We ran optB88-vdW//rev-vdW-DF2 on the reaction Ni(Cp)* → Ni(cyclo[CCHCHCHCH])* + H* on Ni/Si-terminated NiSi(111) (remark: this method puts whole depositions too far uphill) and found that its ΔE_rxn (species adsorbed separately) is -0.12 eV.
When the gas-phase reaction LaCp3 → LaCp2 + Cp is calculated with a collision-limit estimate on ωB97M(2)//PBE0-D3(BJ) (remark: not checked against measurements), the log10(k∞,max/s⁻¹) at 200 °C is -26.9, the log10(k∞,max/s⁻¹) at 300 °C is -18.7 and the log10(k∞,max/s⁻¹) at 400 °C is -12.9.